Relaxed structures from a DFT study of the etch step (*Si)(*SiH)2Si• + CF4(g) → (*Si)(*SiH)2SiF + CF3(g) (the dangling bond taking F from CF4) on Si(110), with one H on each top Si atom

They can include metastable forms, forms that only their symmetry keeps from distorting, and reference structures, such as a clean host or a free molecule. Many lattices were held, and may come from another functional. Learned potentials proposed many of the starting structures, and made any amorphous part.

A slab (1 C, 4 F, 23 H and 60 Si atoms, net moment 1 μB), relaxed in r2SCAN+rVV10 with the first 24 atoms held:
88
Lattice="11.531 0 0 0 10.8715 0 0 0 27.5" pbc="T T F"
H 0 0.874 6
H 3.844 0.874 6
H 7.687 0.874 6
H 1.922 3.203 6
H 5.766 3.203 6
H 9.609 3.203 6
H 0 6.309 6
H 3.844 6.309 6
H 7.687 6.309 6
H 1.922 8.639 6
H 5.766 8.639 6
H 9.609 8.639 6
Si 0 0 7.214
Si 3.844 0 7.214
Si 7.687 0 7.214
Si 1.922 4.077 7.214
Si 5.766 4.077 7.214
Si 9.609 4.077 7.214
Si 0 5.436 7.214
Si 3.844 5.436 7.214
Si 7.687 5.436 7.214
Si 1.922 9.513 7.214
Si 5.766 9.513 7.214
Si 9.609 9.513 7.214
Si 0.001 1.364 9.123
Si 3.846 1.361 9.124
Si 7.687 1.361 9.124
Si 1.924 2.72 9.127
Si 5.766 2.719 9.121
Si 9.609 2.719 9.127
Si 0.001 6.796 9.125
Si 3.845 6.795 9.128
Si 7.688 6.795 9.128
Si 1.923 8.153 9.126
Si 5.766 8.153 9.126
Si 9.61 8.154 9.126
Si 0.001 0.007 11.039
Si 3.845 0.002 11.041
Si 7.688 0.002 11.041
Si 1.924 4.08 11.044
Si 5.767 4.076 11.04
Si 9.609 4.08 11.044
Si 0.001 5.437 11.043
Si 3.848 5.437 11.048
Si 7.686 5.437 11.049
Si 1.921 9.519 11.038
Si 5.767 9.513 11.044
Si 9.612 9.52 11.038
Si 0.002 1.364 12.959
Si 3.846 1.359 12.959
Si 7.688 1.359 12.961
Si 1.925 2.72 12.962
Si 5.767 2.716 12.963
Si 9.609 2.719 12.962
Si 0.001 6.803 12.956
Si 3.842 6.803 12.961
Si 7.692 6.803 12.963
Si 1.921 8.161 12.954
Si 5.767 8.156 12.967
Si 9.612 8.163 12.956
Si 5.767 4.126 14.816
Si 1.921 4.09 14.869
Si 9.614 4.088 14.87
Si 0.001 5.433 14.863
Si 3.842 5.43 14.874
Si 7.693 5.43 14.876
Si 1.921 9.523 14.865
Si 5.767 9.523 14.877
Si 9.611 9.527 14.868
Si 0.002 10.867 14.868
Si 3.843 10.863 14.867
Si 7.688 10.866 14.872
H 0.006 0.868 16.081
H 3.83 0.872 16.074
H 7.693 0.875 16.08
H 1.915 3.223 16.086
H 9.623 3.219 16.086
H 0.001 6.304 16.078
H 3.847 6.301 16.087
H 7.687 6.299 16.09
H 1.919 8.648 16.077
H 5.766 8.643 16.083
H 9.613 8.652 16.079
F 5.562 1.915 18.006
F 5.781 10.647 18.255
C 5.34 0.893 18.819
F 4.041 0.785 19.053
F 5.981 1.091 19.961

A slab (1 C, 4 F, 23 H and 60 Si atoms, net moment 1 μB), relaxed in r2SCAN+rVV10 with the first 24 atoms held:
88
Lattice="11.531 0 0 0 10.8715 0 0 0 27.5" pbc="T T F"
H 0 0.874 6
H 3.844 0.874 6
H 7.687 0.874 6
H 1.922 3.203 6
H 5.766 3.203 6
H 9.609 3.203 6
H 0 6.309 6
H 3.844 6.309 6
H 7.687 6.309 6
H 1.922 8.639 6
H 5.766 8.639 6
H 9.609 8.639 6
Si 0 0 7.214
Si 3.844 0 7.214
Si 7.687 0 7.214
Si 1.922 4.077 7.214
Si 5.766 4.077 7.214
Si 9.609 4.077 7.214
Si 0 5.436 7.214
Si 3.844 5.436 7.214
Si 7.687 5.436 7.214
Si 1.922 9.513 7.214
Si 5.766 9.513 7.214
Si 9.609 9.513 7.214
Si 0 1.359 9.127
Si 3.843 1.359 9.126
Si 7.688 1.359 9.126
Si 1.922 2.718 9.127
Si 5.765 2.716 9.124
Si 9.609 2.717 9.127
Si 0 6.795 9.126
Si 3.843 6.796 9.125
Si 7.687 6.797 9.125
Si 1.921 8.153 9.126
Si 5.765 8.154 9.126
Si 9.61 8.153 9.126
Si 0 0 11.045
Si 3.844 -0.001 11.042
Si 1.922 4.077 11.044
Si 5.766 4.082 11.037
Si 9.609 4.077 11.044
Si 0 5.435 11.043
Si 3.843 5.436 11.043
Si 7.688 5.436 11.041
Si 1.922 9.512 11.043
Si 5.766 9.514 11.044
Si 9.61 9.512 11.043
Si 7.688 10.87 11.042
Si 0 1.359 12.964
Si 3.843 1.356 12.961
Si 7.69 1.356 12.961
Si 1.923 2.717 12.962
Si 5.767 2.713 12.951
Si 9.609 2.718 12.962
Si 0.001 6.792 12.961
Si 3.848 6.799 12.959
Si 7.685 6.8 12.956
Si 1.921 8.152 12.96
Si 5.766 8.163 12.969
Si 9.612 8.152 12.959
Si 5.768 4.103 14.843
Si 1.922 4.082 14.873
Si 9.612 4.083 14.873
Si 0.001 5.425 14.87
Si 3.838 5.432 14.871
Si 7.697 5.435 14.87
Si 1.922 9.518 14.869
Si 5.766 9.527 14.884
Si 9.61 9.517 14.869
Si 0 10.859 14.87
Si 3.84 10.863 14.873
Si 7.692 10.863 14.873
H -0.001 0.855 16.087
H 3.819 0.876 16.076
H 7.709 0.875 16.076
H 1.926 3.212 16.088
H 9.608 3.213 16.087
H 0.002 6.298 16.083
H 3.849 6.295 16.091
H 7.686 6.305 16.085
H 1.921 8.644 16.081
H 5.766 8.644 16.089
H 9.612 8.642 16.08
F 5.771 3.153 16.163
C 5.815 1.113 18.128
F 5.91 10.69 18.402
F 4.698 1.619 18.619
F 6.87 1.769 18.578

A slab (1 C, 4 F, 23 H and 60 Si atoms, net moment 1 μB), relaxed in r2SCAN+rVV10 with the first 24 atoms held:
88
Lattice="11.531 0 0 0 10.8715 0 0 0 27.5" pbc="T T F"
H 0 0.874 6
H 3.844 0.874 6
H 7.687 0.874 6
H 1.922 3.203 6
H 5.766 3.203 6
H 9.609 3.203 6
H 0 6.309 6
H 3.844 6.309 6
H 7.687 6.309 6
H 1.922 8.639 6
H 5.766 8.639 6
H 9.609 8.639 6
Si 0 0 7.214
Si 3.844 0 7.214
Si 7.687 0 7.214
Si 1.922 4.077 7.214
Si 5.766 4.077 7.214
Si 9.609 4.077 7.214
Si 0 5.436 7.214
Si 3.844 5.436 7.214
Si 7.687 5.436 7.214
Si 1.922 9.513 7.214
Si 5.766 9.513 7.214
Si 9.609 9.513 7.214
Si 0 1.362 9.124
Si 3.844 1.361 9.123
Si 7.687 1.36 9.125
Si 1.922 2.719 9.127
Si 5.766 2.717 9.121
Si 9.609 2.718 9.127
Si 0 6.796 9.125
Si 3.844 6.794 9.128
Si 7.687 6.795 9.128
Si 1.922 8.152 9.126
Si 5.766 8.152 9.127
Si 9.609 8.153 9.126
Si 0 0.003 11.042
Si 3.844 -0.001 11.037
Si 7.687 0 11.043
Si 1.921 4.08 11.044
Si 5.765 4.077 11.038
Si 9.609 4.079 11.043
Si -0.001 5.438 11.043
Si 3.844 5.435 11.049
Si 7.686 5.436 11.048
Si 1.921 9.516 11.04
Si 5.765 9.511 11.046
Si 9.61 9.516 11.04
Si 0 1.361 12.961
Si 3.842 1.359 12.952
Si 7.689 1.359 12.96
Si 1.922 2.719 12.96
Si 5.765 2.711 12.958
Si 9.609 2.719 12.96
Si 0 6.8 12.96
Si 3.84 6.798 12.966
Si 7.691 6.8 12.963
Si 1.92 8.16 12.959
Si 5.765 8.152 12.969
Si 9.612 8.162 12.961
Si 5.767 4.12 14.811
Si 1.92 4.082 14.872
Si 9.613 4.086 14.87
Si 0.002 5.43 14.867
Si 3.841 5.423 14.88
Si 7.691 5.426 14.876
Si 1.92 9.525 14.87
Si 5.764 9.526 14.873
Si 9.609 9.527 14.872
Si 0 10.868 14.872
Si 3.842 10.866 14.858
Si 7.686 10.868 14.872
H 0.003 0.871 16.084
H 3.842 0.885 16.055
H 7.68 0.875 16.082
H 1.912 3.208 16.085
H 9.62 3.213 16.083
H 0.001 6.301 16.082
H 3.852 6.293 16.094
H 7.68 6.297 16.09
H 1.924 8.652 16.083
H 5.76 8.659 16.09
H 9.61 8.652 16.084
F 4.414 2.817 18.031
F 2.815 1.461 18.573
F 4.877 0.823 18.735
C 4.049 1.85 18.861
F 4.09 2.3 20.106

A slab (1 C, 4 F, 23 H and 60 Si atoms, net moment 1 μB), relaxed in r2SCAN+rVV10 with the first 24 atoms held:
88
Lattice="11.531 0 0 0 10.8715 0 0 0 27.5" pbc="T T F"
H 0 0.874 6
H 3.844 0.874 6
H 7.687 0.874 6
H 1.922 3.203 6
H 5.766 3.203 6
H 9.609 3.203 6
H 0 6.309 6
H 3.844 6.309 6
H 7.687 6.309 6
H 1.922 8.639 6
H 5.766 8.639 6
H 9.609 8.639 6
Si 0 0 7.214
Si 3.844 0 7.214
Si 7.687 0 7.214
Si 1.922 4.077 7.214
Si 5.766 4.077 7.214
Si 9.609 4.077 7.214
Si 0 5.436 7.214
Si 3.844 5.436 7.214
Si 7.687 5.436 7.214
Si 1.922 9.513 7.214
Si 5.766 9.513 7.214
Si 9.609 9.513 7.214
Si 0 1.362 9.124
Si 3.844 1.36 9.125
Si 7.687 1.36 9.125
Si 1.922 2.718 9.127
Si 5.766 2.716 9.121
Si 9.609 2.718 9.126
Si 0 6.796 9.125
Si 3.844 6.795 9.127
Si 7.687 6.795 9.127
Si 1.922 8.153 9.126
Si 5.766 8.153 9.126
Si 9.609 8.153 9.126
Si 0 0.003 11.041
Si 3.844 0 11.043
Si 7.687 0.001 11.042
Si 1.921 4.078 11.044
Si 5.766 4.076 11.038
Si 9.61 4.078 11.043
Si 0 5.437 11.043
Si 3.844 5.434 11.046
Si 7.687 5.434 11.044
Si 1.921 9.517 11.04
Si 5.766 9.512 11.045
Si 9.61 9.517 11.04
Si -0.001 1.361 12.961
Si 3.842 1.359 12.961
Si 7.69 1.36 12.96
Si 1.921 2.719 12.962
Si 5.766 2.714 12.962
Si 9.61 2.72 12.96
Si -0.001 6.799 12.958
Si 3.84 6.798 12.96
Si 7.691 6.798 12.958
Si 1.919 8.159 12.958
Si 5.766 8.151 12.965
Si 9.611 8.159 12.958
Si 5.764 4.124 14.814
Si 1.916 4.087 14.87
Si 9.612 4.084 14.871
Si 3.838 5.427 14.875
Si 7.692 5.425 14.87
Si 11.529 5.431 14.866
Si 1.921 9.523 14.87
Si 5.766 9.524 14.87
Si 9.608 9.523 14.869
Si 3.843 10.864 14.87
Si 7.688 10.866 14.868
Si 11.53 10.865 14.87
H 3.846 0.869 16.082
H 7.685 0.872 16.079
H 11.53 0.866 16.083
H 1.912 3.218 16.085
H 9.612 3.214 16.086
H 3.845 6.304 16.084
H 7.688 6.303 16.078
H 11.529 6.303 16.08
H 9.605 8.649 16.082
H 1.921 8.65 16.083
H 5.767 8.653 16.085
F 7.297 3.983 18.207
F 5.804 5.549 18.178
C 6.823 5.038 18.854
F 7.777 5.949 18.974
F 6.411 4.667 20.057

A slab (1 C, 4 F, 23 H and 60 Si atoms, net moment 1 μB), relaxed in r2SCAN+rVV10 with the first 24 atoms held:
88
Lattice="11.531 0 0 0 10.8715 0 0 0 27.5" pbc="T T F"
H 0 0.874 6
H 3.844 0.874 6
H 7.687 0.874 6
H 1.922 3.203 6
H 5.766 3.203 6
H 9.609 3.203 6
H 0 6.309 6
H 3.844 6.309 6
H 7.687 6.309 6
H 1.922 8.639 6
H 5.766 8.639 6
H 9.609 8.639 6
Si 0 0 7.214
Si 3.844 0 7.214
Si 7.687 0 7.214
Si 1.922 4.077 7.214
Si 5.766 4.077 7.214
Si 9.609 4.077 7.214
Si 0 5.436 7.214
Si 3.844 5.436 7.214
Si 7.687 5.436 7.214
Si 1.922 9.513 7.214
Si 5.766 9.513 7.214
Si 9.609 9.513 7.214
Si 0.001 1.362 9.125
Si 3.845 1.36 9.125
Si 7.688 1.36 9.124
Si 1.924 2.718 9.127
Si 5.767 2.717 9.121
Si 9.61 2.718 9.126
Si 0.001 6.795 9.125
Si 3.845 6.794 9.129
Si 7.688 6.794 9.128
Si 1.923 8.152 9.126
Si 5.767 8.152 9.126
Si 9.611 8.152 9.126
Si 0.002 0.003 11.041
Si 3.846 -0.001 11.041
Si 1.924 4.077 11.045
Si 5.767 4.075 11.04
Si 9.611 4.078 11.043
Si 0.002 5.436 11.043
Si 3.847 5.434 11.049
Si 7.688 5.434 11.048
Si 1.923 9.516 11.04
Si 5.767 9.511 11.044
Si 9.612 9.515 11.04
Si 7.689 10.87 11.038
Si 0.003 1.359 12.962
Si 3.845 1.356 12.96
Si 7.692 1.356 12.956
Si 1.925 2.717 12.962
Si 5.769 2.71 12.961
Si 9.612 2.717 12.96
Si 0.003 6.798 12.958
Si 3.844 6.798 12.965
Si 7.693 6.799 12.963
Si 1.923 8.157 12.957
Si 5.768 8.154 12.967
Si 9.615 8.158 12.957
Si 5.77 4.12 14.813
Si 1.922 4.084 14.871
Si 9.615 4.084 14.869
Si 0.003 5.429 14.865
Si 3.844 5.423 14.878
Si 7.694 5.425 14.876
Si 1.924 9.521 14.868
Si 5.77 9.524 14.874
Si 9.615 9.521 14.869
Si 0.003 10.863 14.87
Si 3.845 10.862 14.869
Si 7.694 10.863 14.864
H 0.004 0.865 16.084
H 3.837 0.872 16.076
H 7.708 0.88 16.064
H 1.915 3.215 16.087
H 9.619 3.213 16.084
H 0.001 6.3 16.08
H 3.856 6.293 16.092
H 7.683 6.295 16.09
H 1.924 8.646 16.08
H 5.772 8.644 16.081
H 9.613 8.648 16.082
F 5.784 1.956 17.92
F 5.886 10.676 18.151
C 6.177 0.971 18.714
F 7.485 1.053 18.909
F 5.55 1.065 19.877
